Calculated properties

We ran PBE on CoPd2Ni (space group P4/mmm) (+1.5% biaxial strain in the (110) plane) and found that its atomic volume is 13.5 Å^3/atom.
We ran PBE on MnGeS₂ (space group C2/m, monoclinic) and found that its heat of formation is -0.35 eV atom⁻¹.